First-principles data

Q: What does a calculation of effective masses (r2SCAN on HSE06+D3's structure, without spin-orbit coupling) give for 12R-lead iodide?
A: The smallest principal effective mass of holes is 0.65 mₑ, the largest principal effective mass of holes is 0.79 mₑ, the energy separation between the highest and second-highest valence bands at the VBM k-point is 0.95 eV, the closest approach in energy of the next band to the lowest conduction band in the vicinity of the CBM is 0.04 eV and the minimum energy spacing between the highest and second-highest valence bands near the band edge is 0.48 eV.

Q: What does a calculation of effective masses (r2SCAN on HSE06+D3's structure, without spin-orbit coupling) give for MoTeSe [#186]?
A: The smallest principal effective mass of holes is 0.79 mₑ, the largest principal effective mass of holes is 2.45 mₑ, the energy separation between the highest and second-highest valence bands at the VBM k-point is 0.35 eV, the closest approach in energy of the next band to the lowest conduction band in the vicinity of the CBM is 0.62 eV and the minimum energy spacing between the highest and second-highest valence bands near the band edge is 0.01 eV.

Q: What does a calculation of effective masses (r2SCAN on HSE06+D3's structure, without spin-orbit coupling) give for NaCaBi [#62]?
A: The smallest principal effective mass of holes is 0.20 mₑ, the largest principal effective mass of holes is 1.17 mₑ, the energy separation between the highest and second-highest valence bands at the VBM k-point is 0.09 eV, the closest approach in energy of the next band to the lowest conduction band in the vicinity of the CBM is 0.18 eV, the minimum energy spacing between the highest and second-highest valence bands near the band edge is 0.00 eV and the larger of the average electron and hole effective masses in r2SCAN is 0.43 mₑ.

Task: estimate the a calculation of effective masses (r2SCAN on HSE06+D3's structure, without spin-orbit coupling) result for CuIn3S5 [C222].
Answer: smallest principal effective mass of holes 1.04 mₑ, energy separation between the highest and second-highest valence bands at the VBM k-point 0.00 eV, closest approach in energy of the next band to the lowest conduction band in the vicinity of the CBM 1.32 eV, minimum energy spacing between the highest and second-highest valence bands near the band edge 0.00 eV, energy of the lowest opposite-spin conduction state above the conduction band minimum 0.00 eV and energy separation between the VBM and the opposite-spin valence band edge 0.00 eV

Task: estimate the a calculation of effective masses (r2SCAN on HSE06's structure, without spin-orbit coupling) result for TlAsO3 [Pma2].
Answer: smallest principal effective mass of holes 2.28 mₑ, largest principal effective mass of holes 8.01 mₑ, energy separation between the highest and second-highest valence bands at the VBM k-point 0.08 eV, closest approach in energy of the next band to the lowest conduction band in the vicinity of the CBM 1.50 eV and minimum energy spacing between the highest and second-highest valence bands near the band edge 0.00 eV

Q: What does a calculation of effective masses (r2SCAN on HSE06+D3's structure, without spin-orbit coupling) give for calcium hydride iodide (CaHI) [#129]?
A: The smallest principal effective mass of holes is 0.30 mₑ, the largest principal effective mass of holes is 1.80 mₑ, the energy separation between the highest and second-highest valence bands at the VBM k-point is 0.58 eV, the closest approach in energy of the next band to the lowest conduction band in the vicinity of the CBM is 0.00 eV and the minimum energy spacing between the highest and second-highest valence bands near the band edge is 0.48 eV.

Q: What does a calculation of effective masses (r2SCAN on HSE06's structure, without spin-orbit coupling) give for YGeSbO<sub>6</sub> [#149]?
A: The smallest principal effective mass of holes is 2.79 mₑ, the largest principal effective mass of holes is 6.87 mₑ, the energy separation between the highest and second-highest valence bands at the VBM k-point is 0.23 eV, the closest approach in energy of the next band to the lowest conduction band in the vicinity of the CBM is 2.50 eV, the minimum energy spacing between the highest and second-highest valence bands near the band edge is 0.00 eV and the energy of the lowest opposite-spin conduction state above the conduction band minimum is 0.00 eV.

Q: What does a calculation of effective masses (r2SCAN on HSE06+D3's structure, without spin-orbit coupling) give for Ga<sub>3</sub>SbSe<sub>2</sub>Br<sub>2</sub> [#44]?
A: The smallest principal effective mass of holes is 0.12 mₑ, the energy separation between the highest and second-highest valence bands at the VBM k-point is 1.01 eV, the closest approach in energy of the next band to the lowest conduction band in the vicinity of the CBM is 0.75 eV and the minimum energy spacing between the highest and second-highest valence bands near the band edge is 0.66 eV.

Q: What does a calculation of effective masses (r2SCAN on HSE06's structure, without spin-orbit coupling) give for Hf<sub>2</sub>N<sub>2</sub>S [#164]?
A: The smallest principal effective mass of holes is 0.35 mₑ, the largest principal effective mass of holes is 0.59 mₑ, the energy separation between the highest and second-highest valence bands at the VBM k-point is 0.99 eV, the closest approach in energy of the next band to the lowest conduction band in the vicinity of the CBM is 2.07 eV, the minimum energy spacing between the highest and second-highest valence bands near the band edge is 0.88 eV and the larger of the average electron and hole effective masses in r2SCAN is 0.48 mₑ.

Q: What does a calculation of effective masses (r2SCAN on HSE06's structure, without spin-orbit coupling) give for Zn<sub>4</sub>TeO<sub>7</sub> [#216]?
A: The smallest principal effective mass of holes is 3.88 mₑ, the largest principal effective mass of holes is 3.88 mₑ, the energy separation between the highest and second-highest valence bands at the VBM k-point is 0.09 eV, the closest approach in energy of the next band to the lowest conduction band in the vicinity of the CBM is 4.94 eV and the minimum energy spacing between the highest and second-highest valence bands near the band edge is 0.00 eV.

Task: estimate the a calculation of effective masses (r2SCAN on HSE06's structure, without spin-orbit coupling) result for KYO2 [P63/mmc].
Answer: smallest principal effective mass of holes 2.44 mₑ, largest principal effective mass of holes 13.56 mₑ, energy separation between the highest and second-highest valence bands at the VBM k-point 0.00 eV, closest approach in energy of the next band to the lowest conduction band in the vicinity of the CBM 0.47 eV, minimum energy spacing between the highest and second-highest valence bands near the band edge 0.00 eV and energy of the lowest opposite-spin conduction state above the conduction band minimum 0.00 eV

Task: estimate the a calculation of effective masses (r2SCAN on HSE06's structure, without spin-orbit coupling) result for CaB3C2N [Amm2].
Answer: smallest principal effective mass of holes 0.28 mₑ, largest principal effective mass of holes 1.46 mₑ, energy separation between the highest and second-highest valence bands at the VBM k-point 0.81 eV, closest approach in energy of the next band to the lowest conduction band in the vicinity of the CBM 0.91 eV, minimum energy spacing between the highest and second-highest valence bands near the band edge 0.71 eV and larger of the average electron and hole effective masses in r2SCAN 0.57 mₑ

Task: estimate the a calculation of effective masses (r2SCAN on HSE06's structure, without spin-orbit coupling) result for Pb<sub>2</sub>ThO<sub>4</sub> [#139].
Answer: smallest principal effective mass of holes 0.55 mₑ, largest principal effective mass of holes 2.13 mₑ, energy separation between the highest and second-highest valence bands at the VBM k-point 1.08 eV, closest approach in energy of the next band to the lowest conduction band in the vicinity of the CBM 3.18 eV and minimum energy spacing between the highest and second-highest valence bands near the band edge 0.71 eV

Task: estimate the a calculation of effective masses (r2SCAN on HSE06's structure, without spin-orbit coupling) result for Ga<sub>3</sub>AlN<sub>4</sub> [#25].
Answer: smallest principal effective mass of holes 0.44 mₑ, largest principal effective mass of holes 4.43 mₑ, energy separation between the highest and second-highest valence bands at the VBM k-point 0.04 eV, closest approach in energy of the next band to the lowest conduction band in the vicinity of the CBM 1.05 eV and minimum energy spacing between the highest and second-highest valence bands near the band edge 0.00 eV

Q: What does a calculation of effective masses (r2SCAN on HSE06's structure, without spin-orbit coupling) give for Li<sub>5</sub>AlS<sub>4</sub> [#11]?
A: The smallest principal effective mass of holes is 0.42 mₑ, the largest principal effective mass of holes is 3.62 mₑ, the energy separation between the highest and second-highest valence bands at the VBM k-point is 0.19 eV, the minimum same-k energy spacing from the lowest conduction band to the next near the conduction band minimum in r²SCAN is 0.46 eV, the minimum energy spacing between the highest and second-highest valence bands near the band edge is 0.09 eV and the energy of the lowest opposite-spin conduction state above the conduction band minimum is 0.00 eV.

Q: What does a calculation of effective masses (r2SCAN on HSE06's structure, without spin-orbit coupling) give for ZnSb2O6 [P-31m]?
A: The smallest principal effective mass of holes is 1.44 mₑ, the largest principal effective mass of holes is 11.62 mₑ, the energy separation between the highest and second-highest valence bands at the VBM k-point is 0.57 eV, the minimum same-k energy spacing from the lowest conduction band to the next near the conduction band minimum in r²SCAN is 4.09 eV and the minimum energy spacing between the highest and second-highest valence bands near the band edge is 0.19 eV.

Task: estimate the a calculation of effective masses (r2SCAN on HSE06's structure, without spin-orbit coupling) result for 2H-YCuO2 [P63/mmc].
Answer: smallest principal effective mass of holes 2.62 mₑ, largest principal effective mass of holes 11.95 mₑ, energy separation between the highest and second-highest valence bands at the VBM k-point 0.00 eV, closest approach in energy of the next band to the lowest conduction band in the vicinity of the CBM 0.47 eV, minimum energy spacing between the highest and second-highest valence bands near the band edge 0.00 eV and energy of the lowest opposite-spin conduction state above the conduction band minimum 0.00 eV

Q: What does a calculation of effective masses (r2SCAN on HSE06+D3's structure, without spin-orbit coupling) give for mercury gallium selenide (HgGa<sub>2</sub>Se<sub>4</sub>) [#12]?
A: The smallest principal effective mass of holes is 0.17 mₑ, the largest principal effective mass of holes is 30.07 mₑ, the energy separation between the highest and second-highest valence bands at the VBM k-point is 0.10 eV, the closest approach in energy of the next band to the lowest conduction band in the vicinity of the CBM is 0.06 eV and the minimum energy spacing between the highest and second-highest valence bands near the band edge is 0.01 eV.

Task: estimate the a calculation of effective masses (r2SCAN on HSE06's structure, without spin-orbit coupling) result for beta-TeO2 [Pbca].
Answer: smallest principal effective mass of holes 0.88 mₑ, largest principal effective mass of holes 2.87 mₑ, energy separation between the highest and second-highest valence bands at the VBM k-point 0.23 eV, closest approach in energy of the next band to the lowest conduction band in the vicinity of the CBM 0.39 eV, minimum energy spacing between the highest and second-highest valence bands near the band edge 0.00 eV and energy of the lowest opposite-spin conduction state above the conduction band minimum 0.00 eV

Q: What does a calculation of effective masses (r2SCAN on HSE06+D3's structure, without spin-orbit coupling) give for InGa<sub>3</sub>Te<sub>4</sub> [#160]?
A: The smallest principal effective mass of holes is 0.10 mₑ, the largest principal effective mass of holes is 0.77 mₑ, the energy separation between the highest and second-highest valence bands at the VBM k-point is 0.96 eV, the closest approach in energy of the next band to the lowest conduction band in the vicinity of the CBM is 0.42 eV, the minimum energy spacing between the highest and second-highest valence bands near the band edge is 0.86 eV and the larger of the average electron and hole effective masses in r2SCAN is 0.24 mₑ.

Q: What does a calculation of effective masses (r2SCAN on HSE06+D3's structure, without spin-orbit coupling) give for SrMgS4 [I422]?
A: The smallest principal effective mass of holes is 0.38 mₑ, the largest principal effective mass of holes is 2.43 mₑ, the energy separation between the highest and second-highest valence bands at the VBM k-point is 1.35 eV, the closest approach in energy of the next band to the lowest conduction band in the vicinity of the CBM is 0.54 eV and the minimum energy spacing between the highest and second-highest valence bands near the band edge is 1.12 eV.

Q: What does a calculation of effective masses (r2SCAN on HSE06's structure, without spin-orbit coupling) give for Mg2ZnAs2 [P3m1]?
A: The smallest principal effective mass of holes is 0.15 mₑ, the largest principal effective mass of holes is 1.35 mₑ, the energy separation between the highest and second-highest valence bands at the VBM k-point is 0.15 eV, the closest approach in energy of the next band to the lowest conduction band in the vicinity of the CBM is 1.10 eV, the minimum energy spacing between the highest and second-highest valence bands near the band edge is 0.06 eV and the larger of the average electron and hole effective masses in r2SCAN is 0.38 mₑ.

Q: What does a calculation of effective masses (r2SCAN on HSE06+D3's structure, without spin-orbit coupling) give for InGeTe<sub>3</sub> [#148]?
A: The smallest principal effective mass of holes is 0.42 mₑ, the largest principal effective mass of holes is 0.63 mₑ, the energy separation between the highest and second-highest valence bands at the VBM k-point is 0.53 eV, the closest approach in energy of the next band to the lowest conduction band in the vicinity of the CBM is 1.10 eV, the minimum energy spacing between the highest and second-highest valence bands near the band edge is 0.05 eV and the larger of the average electron and hole effective masses in r2SCAN is 0.48 mₑ.

Q: What does r2SCAN give for CaIn<sub>2</sub>P<sub>2</sub> [#194]?
A: The smallest principal effective mass of holes is 0.09 mₑ, the largest principal effective mass of holes is 0.78 mₑ, the density of states effective mass of holes m<sub>dh</sub> is 0.38 mₑ, the energy separation between the highest and second-highest valence bands at the VBM k-point is 0.99 eV, the minimum energy spacing between the highest and second-highest valence bands near the band edge is 0.89 eV and the energy separation between the VBM and the opposite-spin valence band edge is 0.00 eV.

Q: What does a calculation of effective masses (r2SCAN on HSE06's structure, without spin-orbit coupling) give for strontium stannate (SrSnO<sub>3</sub>) [#74]?
A: The smallest principal effective mass of holes is 1.39 mₑ, the largest principal effective mass of holes is 2.90 mₑ, the energy separation between the highest and second-highest valence bands at the VBM k-point is 0.54 eV, the minimum same-k energy spacing from the lowest conduction band to the next near the conduction band minimum in r²SCAN is 3.74 eV and the minimum energy spacing between the highest and second-highest valence bands near the band edge is 0.15 eV.

Task: estimate the a calculation of effective masses (r2SCAN on HSE06's structure, without spin-orbit coupling) result for magnesium cyanamide (MgCN<sub>2</sub>) [#166].
Answer: smallest principal effective mass of holes 1.43 mₑ, largest principal effective mass of holes 1.69 mₑ, energy separation between the highest and second-highest valence bands at the VBM k-point 0.00 eV, closest approach in energy of the next band to the lowest conduction band in the vicinity of the CBM 3.02 eV and minimum energy spacing between the highest and second-highest valence bands near the band edge 0.00 eV

Q: What does a calculation of effective masses (r2SCAN on HSE06's structure, without spin-orbit coupling) give for CaGa<sub>2</sub>N<sub>2</sub> [#187]?
A: The smallest principal effective mass of holes is 0.14 mₑ, the largest principal effective mass of holes is 3.16 mₑ, the energy separation between the highest and second-highest valence bands at the VBM k-point is 1.35 eV, the closest approach in energy of the next band to the lowest conduction band in the vicinity of the CBM is 1.94 eV and the minimum energy spacing between the highest and second-highest valence bands near the band edge is 1.25 eV.

Task: estimate the a calculation of effective masses (r2SCAN on HSE06's structure, without spin-orbit coupling) result for wurtzite-derived Zn2SbN3 [Cmc21].
Answer: smallest principal effective mass of holes 1.21 mₑ, largest principal effective mass of holes 2.86 mₑ, energy separation between the highest and second-highest valence bands at the VBM k-point 0.02 eV, minimum same-k energy spacing from the lowest conduction band to the next near the conduction band minimum in r²SCAN 2.53 eV and minimum energy spacing between the highest and second-highest valence bands near the band edge 0.00 eV

Q: What does a calculation of effective masses (r2SCAN on HSE06's structure, without spin-orbit coupling) give for CaMg<sub>5</sub>P<sub>4</sub> [#164]?
A: The smallest principal effective mass of holes is 0.19 mₑ, the largest principal effective mass of holes is 1.29 mₑ, the energy separation between the highest and second-highest valence bands at the VBM k-point is 0.34 eV, the closest approach in energy of the next band to the lowest conduction band in the vicinity of the CBM is 0.36 eV and the minimum energy spacing between the highest and second-highest valence bands near the band edge is 0.25 eV.

Task: estimate the a calculation of effective masses (r2SCAN on HSE06+D3's structure, without spin-orbit coupling) result for NbSe<sub>2</sub>Br<sub>2</sub> [#12].
Answer: smallest principal effective mass of holes 0.81 mₑ, largest principal effective mass of holes 4.94 mₑ, energy separation between the highest and second-highest valence bands at the VBM k-point 1.06 eV, closest approach in energy of the next band to the lowest conduction band in the vicinity of the CBM 0.81 eV and minimum energy spacing between the highest and second-highest valence bands near the band edge 0.82 eV

Q: What does a calculation of effective masses (r2SCAN on HSE06's structure, without spin-orbit coupling) give for Th2PON [Amm2]?
A: The smallest principal effective mass of holes is 0.23 mₑ, the largest principal effective mass of holes is 2.68 mₑ, the energy separation between the highest and second-highest valence bands at the VBM k-point is 0.26 eV, the closest approach in energy of the next band to the lowest conduction band in the vicinity of the CBM is 0.60 eV and the minimum energy spacing between the highest and second-highest valence bands near the band edge is 0.17 eV.

Q: What does a calculation of effective masses (r2SCAN on HSE06's structure, without spin-orbit coupling) give for double perovskite Ba<sub>2</sub>YSbO<sub>6</sub> [#225]?
A: The smallest principal effective mass of holes is 2.18 mₑ, the largest principal effective mass of holes is 2.18 mₑ, the energy separation between the highest and second-highest valence bands at the VBM k-point is 0.00 eV, the minimum same-k energy spacing from the lowest conduction band to the next near the conduction band minimum in r²SCAN is 0.38 eV and the minimum energy spacing between the highest and second-highest valence bands near the band edge is 0.00 eV.